Calculated properties

A V_O center in lithium niobate-type magnesium titanium trioxide was studied in r2SCAN with HSE06 band edges (remark: further charges may be stable), where its unpaired electrons (charge +2) equals 0.00, its unpaired electrons (charge +1) equals 1 and its unpaired electrons (charge 0) equals 0.00.
A N_S center in dialuminum trisulfide (Al2S3) (I41/amd, No. 141) (Wyckoff position 16h (0, 0.01, 0.75)) was studied in r2SCAN with HSE06 band edges (remark: further charges may be stable), where its unpaired electrons (charge 0) equals 1 and its unpaired electrons (charge -1) equals 0.00.
A V_O center in Cu2WO4 (P-1, No. 2) (Wyckoff site 2i, x = 0.49, y = 0.45, z = 0.66) was studied in r2SCAN with HSE06 band edges (remark: further charges may be stable), where its unpaired electrons (charge +1) equals 1 and its unpaired electrons (charge 0) equals 0.00.
A V_Se center in wurtzite beryllium selenide was studied in r2SCAN with HSE06 band edges (remark: further charges may be stable), where its unpaired electrons (charge +2) equals 0.00, its unpaired electrons (charge +1) equals 1, its unpaired electrons (charge 0) equals 0.00 and its unpaired electrons (charge -2) equals 0.00.